DFT results

Be2Ge2SbP3 in C2
functional: r²SCAN+rVV10
net magnetization: 0.00 μ_B/atom

Mg$_{2}$NbN$_{3}$ (magnesium niobium nitride) in P2$_{1}$/c, #14, temperature: 300, grain: 50
functional: HSE06 hybrid DFT
lattice thermal conductivity along the c axis at room temperature (BTE, HSE06): 7.34 W/m·K
proportion of κ$_{lat}$ remaining with grain-boundary scattering in 50 nm grains at room temperature (HSE06 hybrid functional): 54.1 %